| Compound | Space group | Method | Eu spin moment [μ_B] |
|---|---|---|---|
| EuKGeS₄ | P2₁ | rVV10 | 6.36 |